First-principles data

When a surface Hf atom (bonded to 5 O, and to F of the adsorbate; 1.0 Å below the adsorbate-free surface's top heavy atom) beside the adsorbed product of the step MoF6 → MoF5* + F* on clean monoclinic HfO₂(-111) surface (at a coverage of 0.76/nm²) is calculated with PBEsol ΔSCF on r2SCAN+rVV10 geometries (remark: its lab check passed, but had no case like this; its calibration, in a metal, may not carry over; the product may have lower forms; less sure for a transition metal in a compound), the BE(Hf 4f7/2) relative to E_vac of the surface prior to adsorption (single-line experimental calibration) is 21.77 eV.